DFT results

According to LAK on r²SCAN geometries, rhombohedral InGaZnO4 (R3m) with Y substituting for 11.1% of the Zn (1.4×10²¹ dopants per cm³) (Ga and Zn on separate crystal planes, periodically arranged neutral dopants, cell fixed to the undoped r2SCAN one, spin-orbit interaction omitted) (remark: not checked against measurements) has a penetration of the Fermi level into the conduction band of the impurity-free host with as many electrons in a uniform positive background of 1.312 eV.
At the LAK on r²SCAN geometries level, GaN (P63mc) with Cl on 1.39% of the N sites (6.1×10²⁰ cm⁻³) (periodic array of neutral dopants, at the undoped r2SCAN lattice, no spin-orbit coupling) (remark: not checked against measurements) shows an electron Fermi energy (EF − Ec) from the unperturbed host band structure at the same carrier concentration of 1.299 eV and a rigid-band density of states at the Fermi level of the undoped host at the same electron concentration of 2e+21 per eV per cm³.
At the r²SCAN level, ZnO (space group P63mc) doped with 2.6×10²¹ cm⁻³ As (6.25% of the Zn sublattice) (neutral dopants in periodic images, cell of undoped host at r2SCAN, Cs, no SOC) (remark: not checked against measurements) shows an electron Fermi energy (EF − Ec) from the unperturbed host band structure at the same carrier concentration of 1.769 eV and a rigid-band density of states at the Fermi level of the undoped host at the same electron concentration of 3.3e+21 per eV per cm³.
At the r²SCAN level, iodine-doped cubic ZnS (space group F-43m), 1.56% S-site substitution, 4.0×10²⁰ cm⁻³ (periodic neutral impurities, r2SCAN lattice of the undoped host, spin-orbit coupling neglected) (remark: not checked against measurements) shows a penetration of the Fermi level into the conduction band of the impurity-free host with as many electrons in a uniform positive background of 0.733 eV.
According to LAK on r²SCAN geometries, InN:C (P6₃mc) with [C] = 8.9×10²⁰ cm⁻³ (2.78% of In sites) (neutral dopants in periodic images, cell of undoped host at r2SCAN, Cs, no SOC) (remark: not checked against measurements) has a penetration of the Fermi level into the conduction band of the impurity-free host with as many electrons in a uniform positive background of 1.523 eV.
At the LAK on r²SCAN geometries level, α-Ga2O3 (R-3c) with 1.56 at.% of the Ga sublattice occupied by Ta (6.5×10^20 cm^-3) (periodic array of neutral dopants, undoped r2SCAN lattice, site symmetry 1, no SOC) (remark: not checked against measurements; another form is close in energy, and other methods may prefer it) shows an electron Fermi energy (EF − Ec) from the unperturbed host band structure at the same carrier concentration of 0.864 eV and a rigid-band density of states at the Fermi level of the undoped host at the same electron concentration of 1.3e+21 per eV per cm³.
According to r²SCAN, GaAlAs2 (P-4m2) with Si on 12.5% of the Ga sites (1.4×10²¹ cm⁻³) (ordered alloy, periodic array of neutral dopants, at the undoped r2SCAN lattice, no spin-orbit coupling) (remark: not checked against measurements) has an electron Fermi energy (EF − Ec) from the unperturbed host band structure at the same carrier concentration of 0.552 eV and a rigid-band density of states at the Fermi level of the undoped host at the same electron concentration of 7.2e+21 per eV per cm³.
At the LAK on r²SCAN geometries level, orthorhombic MgZnO2 (Pmc2₁) doped with Ga at 3.12% of the Mg sites, i.e. 6.6×10²⁰ Ga per cm³ (chemically ordered alloy, periodic neutral impurities, r2SCAN lattice of the undoped host, spin-orbit coupling neglected) (remark: not checked against measurements) shows a penetration of the Fermi level into the conduction band of the impurity-free host with as many electrons in a uniform positive background of 0.741 eV.
At the HSE06 on r²SCAN geometries level, cubic SrTiO3 (Pm-3m) with Sb on 6.25% of the Ti sites (1.0×10²¹ cm⁻³) (periodic array of neutral dopants, at the undoped r2SCAN lattice, no spin-orbit coupling) (remark: not checked against measurements; forms that distort the whole host were lower) shows an electron Fermi energy (EF − Ec) from the unperturbed host band structure at the same carrier concentration of 0.167 eV and a rigid-band density of states at the Fermi level of the undoped host at the same electron concentration of 1.1e+22 per eV per cm³.
At the TASK on r²SCAN geometries level, Te-substituted AlAs (F-43m, 3.12% Te occupancy on the As site, 6.8×10²⁰ cm⁻³) (periodic neutral impurities, r2SCAN lattice of the undoped host, spin-orbit coupling neglected) (remark: not checked against measurements) shows an electron Fermi energy (EF − Ec) from the unperturbed host band structure at the same carrier concentration of 0.351 eV and a rigid-band density of states at the Fermi level of the undoped host at the same electron concentration of 3.3e+21 per eV per cm³.
At the LAK on r²SCAN geometries level, Sn-substituted BAs (F-43m, 1.56% Sn occupancy on the B site, 5.7×10²⁰ cm⁻³) (periodic neutral impurities, r2SCAN lattice of the undoped host, spin-orbit coupling neglected) (remark: not checked against measurements) shows a penetration of the Fermi level into the conduction band of the impurity-free host with as many electrons in a uniform positive background of 0.192 eV.
At the HSE06 on r²SCAN geometries level, InAlP2 (P-4m2) with 3.12% of the P sites occupied by S (6.8×10²⁰ cm⁻³) (chemically ordered alloy, periodic neutral impurities, r2SCAN lattice of the undoped host, spin-orbit coupling neglected) (remark: not checked against measurements; the sampled k-points may miss some valleys) shows an EF relative to the CB edge of 0.285 eV.
According to HSE06 on r²SCAN geometries, cubic SrTiO3 (Pm-3m) with Sb on 12.5% of the Ti sites (2.1×10²¹ cm⁻³) (periodic array of neutral dopants, at the undoped r2SCAN lattice, no spin-orbit coupling) (remark: not checked against measurements; forms that distort the whole host were lower) has an electron Fermi energy (EF − Ec) from the unperturbed host band structure at the same carrier concentration of 0.242 eV and a rigid-band density of states at the Fermi level of the undoped host at the same electron concentration of 1.5e+22 per eV per cm³.
At the r²SCAN level, orthorhombic MgZnO2 (Pmc2₁) doped with H at 1.56% of the O sites, i.e. 6.6×10²⁰ H per cm³ (ordered alloy, periodic array of neutral dopants, site beside 2 Mg and 2 Zn, at the undoped r2SCAN lattice, site symmetry m, no spin-orbit coupling) (remark: not checked against measurements; another form is close in energy, and other methods may prefer it; the Fermi level is uncertain) shows an EF relative to the CB edge of 0.631 eV.
According to HSE06 on r²SCAN geometries, SnO2:I (P42/mnm, 3.12% of the O sublattice, [I] = 1.7×10²¹ cm⁻³) (neutral dopants in periodic images, cell of undoped host at r2SCAN, Cs, no SOC) (remark: not checked against measurements; the host is distorted throughout the cell; another form is close in energy, and other methods may prefer it) has an electron Fermi energy (EF − Ec) from the unperturbed host band structure at the same carrier concentration of 1.620 eV and a rigid-band density of states at the Fermi level of the undoped host at the same electron concentration of 2.1e+21 per eV per cm³.
At the LAK on r²SCAN geometries level, Si3Ge (P-4m2) with a substitutional Bi concentration of 1.9×10²⁰/cm³ (0.521% of Si lattice sites) (ordered alloy, periodic neutral dopants, 2Si+2Ge neighbor site, undoped r2SCAN lattice parameters, site sym. mm2, w/o SOC) (remark: not checked against measurements; another form is close in energy, and other methods may prefer it) shows an electron Fermi energy (EF − Ec) from the unperturbed host band structure at the same carrier concentration of 0.202 eV and a rigid-band density of states at the Fermi level of the undoped host at the same electron concentration of 2.4e+21 per eV per cm³.
According to HSE06 on r²SCAN geometries, InAlP2 (P-4m2) with a substitutional Si concentration of 6.8×10²⁰/cm³ (6.25% of Al lattice sites) (chemically ordered alloy, periodic neutral impurities, r2SCAN lattice of the undoped host, spin-orbit coupling neglected) (remark: not checked against measurements) has an electron Fermi energy (EF − Ec) from the unperturbed host band structure at the same carrier concentration of 0.297 eV and a rigid-band density of states at the Fermi level of the undoped host at the same electron concentration of 4.6e+21 per eV per cm³.
According to HSE06 on r²SCAN geometries, GaN (P63mc) with Cl on 2.78% of the N sites (1.2×10²¹ cm⁻³) (periodic array of neutral dopants, at the undoped r2SCAN lattice, no spin-orbit coupling) (remark: not checked against measurements) has an electron Fermi energy (EF − Ec) from the unperturbed host band structure at the same carrier concentration of 1.807 eV and a rigid-band density of states at the Fermi level of the undoped host at the same electron concentration of 3.2e+21 per eV per cm³.
At the HSE06 on r²SCAN geometries level, Si-substituted BAs (F-43m, B-site dopant fraction 3.12%, dopant concentration 1.1×10²¹ cm⁻³) (periodic neutral impurities, r2SCAN lattice of the undoped host, spin-orbit coupling neglected) (remark: not checked against measurements) shows an electron Fermi energy (EF − Ec) from the unperturbed host band structure at the same carrier concentration of 0.307 eV and a rigid-band density of states at the Fermi level of the undoped host at the same electron concentration of 6.7e+21 per eV per cm³.
At the LAK on r²SCAN geometries level, ZnO:Ti (P6₃mc) with [Ti] = 5.9×10²⁰ cm⁻³ (1.39% of Zn sites) (periodic neutral impurities, r2SCAN lattice of the undoped host, spin-orbit coupling neglected) (remark: not checked against measurements) shows an electron Fermi energy (EF − Ec) from the unperturbed host band structure at the same carrier concentration of 1.181 eV and a rigid-band density of states at the Fermi level of the undoped host at the same electron concentration of 2e+21 per eV per cm³.
At the HSE06 on r²SCAN geometries level, rutile GeO2 (P42/mnm) containing 1.5×10²¹ cm⁻³ substitutional F on O sites (2.08% site fraction) (periodic neutral impurities, r2SCAN lattice of the undoped host, spin-orbit coupling neglected) (remark: not checked against measurements) shows an EF relative to the CB edge of 1.323 eV.
According to TASK on r²SCAN geometries, ZnO (space group P63mc) doped with 2.6×10²¹ cm⁻³ Ti (6.25% of the Zn sublattice) (neutral dopants in periodic images, cell of undoped host at r2SCAN, Cs, no SOC) (remark: not checked against measurements; another form is close in energy, and other methods may prefer it) has an electron Fermi energy (EF − Ec) from the unperturbed host band structure at the same carrier concentration of 1.711 eV and a rigid-band density of states at the Fermi level of the undoped host at the same electron concentration of 3.2e+21 per eV per cm³.
According to r²SCAN, In2O3 (Ia-3) with H on 1.04% of the O sites (4.8×10²⁰ cm⁻³) (periodic array of neutral dopants, at the undoped r2SCAN lattice, no spin-orbit coupling) (remark: not checked against measurements) has an EF relative to the CB edge of 0.770 eV.
According to HSE06 on r²SCAN geometries, S-substituted AlAs (F-43m, 3.12% S occupancy on the As site, 6.8×10²⁰ cm⁻³) (periodic neutral impurities, r2SCAN lattice of the undoped host, spin-orbit coupling neglected) (remark: not checked against measurements) has an electron Fermi energy (EF − Ec) from the unperturbed host band structure at the same carrier concentration of 0.337 eV and a rigid-band density of states at the Fermi level of the undoped host at the same electron concentration of 3.5e+21 per eV per cm³.
At the HSE06 on r²SCAN geometries level, Si-substituted BP (F-43m, B-site dopant fraction 3.12%, dopant concentration 1.3×10²¹ cm⁻³) (periodic neutral impurities, r2SCAN lattice of the undoped host, spin-orbit coupling neglected) (remark: not checked against measurements) shows an EF relative to the CB edge of 0.303 eV.
According to r²SCAN, substitutionally Hf-doped Zn2SnO4 (P4122) (6.25% of Zn sites, 1.5×10²¹ cm⁻³) (neutral impurity under periodic boundary conditions, site surrounded by 6 O, site-symmetry group 2, cell held at the undoped r2SCAN lattice, without spin-orbit coupling) (remark: not checked against measurements; another form is close in energy, and other methods may prefer it) has a penetration of the Fermi level into the conduction band of the impurity-free host with as many electrons in a uniform positive background of 1.934 eV.
At the TASK on r²SCAN geometries level, crystalline InGaZnO4 (R3m) containing 4.9×10²⁰ cm⁻³ of substitutional Nb on 4% of the Ga positions (Ga and Zn ordered into separate layers, periodic C1h impurity centers in the neutral charge state, lattice vectors from r2SCAN before doping, SOC off) (remark: not checked against measurements) shows a penetration of the Fermi level into the conduction band of the impurity-free host with as many electrons in a uniform positive background of 1.061 eV.
According to LAK on r²SCAN geometries, wurtzite CdSe (P63mc) with an In-for-Cd substitution level of 1.39%, 2.4×10²⁰ per cm³ (periodically repeated neutral impurity, at the pure host's r2SCAN+rVV10 lattice constants, SOC not included) (remark: not checked against measurements) has an electron Fermi energy (EF − Ec) from the unperturbed host band structure at the same carrier concentration of 0.740 eV and a rigid-band density of states at the Fermi level of the undoped host at the same electron concentration of 6.9e+20 per eV per cm³.
According to TASK on r²SCAN geometries, α-Ga2O3 (R-3c) with Hf on 1.56% of the Ga sites (6.5×10²⁰ cm⁻³) (periodic array of neutral dopants, at the undoped r2SCAN lattice, no spin-orbit coupling) (remark: not checked against measurements) has a penetration of the Fermi level into the conduction band of the impurity-free host with as many electrons in a uniform positive background of 0.825 eV.
At the LAK on r²SCAN geometries level, InN:Se (P6₃mc) with [Se] = 4.5×10²⁰ cm⁻³ (1.39% of N sites) (periodic neutral impurities, r2SCAN lattice of the undoped host, spin-orbit coupling neglected) (remark: not checked against measurements) shows an electron Fermi energy (EF − Ec) from the unperturbed host band structure at the same carrier concentration of 1.178 eV and a rigid-band density of states at the Fermi level of the undoped host at the same electron concentration of 1e+21 per eV per cm³.
At the HSE06 on r²SCAN geometries level, C-substituted BP (F-43m, 1.56% C occupancy on the B site, 6.7×10²⁰ cm⁻³) (periodic neutral impurities, r2SCAN lattice of the undoped host, spin-orbit coupling neglected) (remark: not checked against measurements) shows an electron Fermi energy (EF − Ec) from the unperturbed host band structure at the same carrier concentration of 0.200 eV and a rigid-band density of states at the Fermi level of the undoped host at the same electron concentration of 5.2e+21 per eV per cm³.
At the LAK on r²SCAN geometries level, α-Ga2O3 (R-3c) with Hf on 6.25% of the Ga sites (2.6×10²¹ cm⁻³) (periodic array of neutral dopants, at the undoped r2SCAN lattice, no spin-orbit coupling) (remark: not checked against measurements) shows an EF relative to the CB edge of 1.662 eV.